Calculations on Sr6PdPt2 (P-31m) with r2SCAN meta-GGA yield an electrons per atom (filled shells, Pd 4d) of 9.8, a band centre from the Fermi level (filled shells, Pd 4d) of -2.65 eV, an electrons per atom (filled shells, Pt 5d) of 9.6 and a band centre from the Fermi level (filled shells, Pt 5d) of -2.86 eV.
With r2SCAN meta-GGA, we obtain for La2PtAuZn4 (Amm2) an electrons per atom (filled shells, La 5d) of 2.7, a band centre from the Fermi level (filled shells, La 5d) of -2.55 eV, an electrons per atom (filled shells, La 4f) of 0.2, a band centre from the Fermi level (filled shells, La 4f) of -1.84 eV, an electrons per atom (filled shells, Pt 5d) of 9.1 and a band centre from the Fermi level (filled shells, Pt 5d) of -3.32 eV.
Calculations on Sr6La3Cu3Ti3O20 (Cm) with r2SCAN meta-GGA yield an electrons per atom (filled shells, Ti 3d) of 2.0, a band centre from the valence band top (filled shells, Ti 3d) of -4.24 eV, an electrons per atom (filled shells, O 2p) of 5.0 and a band centre from the valence band top (filled shells, O 2p) of -2.95 eV.
With r²SCAN+rVV10, we obtain for C11H11ClN4O2 (Cc) an electrons per atom (filled shells, C 2p) of 2.6, a band centre from the valence band top (filled shells, C 2p) of -5.64 eV, an electrons per atom (filled shells, H 1s) of 0.6, a band centre from the valence band top (filled shells, H 1s) of -6.28 eV, an electrons per atom (filled shells, O 2p) of 4.7 and a band centre from the valence band top (filled shells, O 2p) of -3.66 eV.